DFT results

one-shot HSE06 on r²SCAN+rVV10 orbitals and geometries predicts that an unsupported 6-cation-layer (001) slab cleaved from ferroelectric o-HfO2 (Pca21) (polar axis: c, biaxial strain: -1.5%, adsorbates per 25 Å² cell: 1 OH⁻ (positive face) + 1 H⁺ (negative face)) (remark: this method missed its lab check; sensitive to the arrangement of H; the k-mesh can miss a band edge) has an IE from the bulk valence band edge (P⁺ face) of 7.63 eV and a depth of the bulk valence band maximum below the vacuum level of the negative polar face of 7.97 eV. one-shot HSE06 on r²SCAN+rVV10 orbitals and geometries gives a free-standing (112) film of 8 cation layers cut from tetragonal (P42/nmc) ZrO2 (indexed on a 3.6 × 3.6 × 5.2 Å cell, with 5 H2O taken up on each face per 37 Å² cell) (remark: not checked against measurements; it may have no barrier to the lower form; some molecules are loosely bound and turn easily; sensitive to the arrangement of H; only metastable; the k-mesh can miss a band edge) an ionisation potential averaged over the two faces of 6.74 eV, an electron affinity averaged over both surfaces of 0.95 eV and a calculated bandgap energy (counting any surface states) of 5.79 eV. r²SCAN+rVV10 predicts that a free-standing (100) slab of antipolar orthorhombic (Pbca) Hf0.5Zr0.5O2 with 6 cation layers (bare slab biaxially strained by -1.5%, Hf and Zr on alternating cation planes, indices based on a 10.0 × 5.2 × 5.1 Å unit cell) (remark: not checked against measurements; the k-mesh can miss a band edge) has an ionisation potential referenced to the higher of the two faces' vacuum levels of 7.49 eV, an ionization potential (IP) at the face with the lower vacuum level of 7.17 eV, an electron affinity (EA) at the higher-vacuum-level face of 3.50 eV, an EA (lower-vacuum-level face) of 3.18 eV and a calculated bandgap energy (counting any surface states) of 3.99 eV.